Computed values

With G0W0@ωB97X-D3(BJ)//ωB97X-D3(BJ), we obtain for gaseous BMe2(hfac) (name: (hexafluoroacetylacetonato)dimethylborane) (remark: not checked against measurements) an ionisation energy of occupied level 26, counted from the highest, degenerate levels grouped of 25.4 eV, an ionisation energy of occupied level 27, counted from the highest, degenerate levels grouped of 26.5 eV, an ionisation energy of occupied level 28, counted from the highest, degenerate levels grouped of 33.6 eV, an ionisation energy of occupied level 29, counted from the highest, degenerate levels grouped of 34.3 eV and an ionisation energy of occupied level 30, counted from the highest, degenerate levels grouped of 38.8 eV.

Calculations on gaseous AlCl2(hfac) (name: dichloro(hexafluoroacetylacetonato)aluminium) with G0W0@ωB97X-D3(BJ)//ωB97X-D3(BJ) (remark: not checked against measurements) yield an ionisation energy of occupied level 26, counted from the highest, degenerate levels grouped of 24.9 eV, an ionisation energy of occupied level 27, counted from the highest, degenerate levels grouped of 25.7 eV, an ionisation energy of occupied level 28, counted from the highest, degenerate levels grouped of 26.9 eV, an ionisation energy of occupied level 29, counted from the highest, degenerate levels grouped of 34.3 eV and an ionisation energy of occupied level 30, counted from the highest, degenerate levels grouped of 39.1 eV.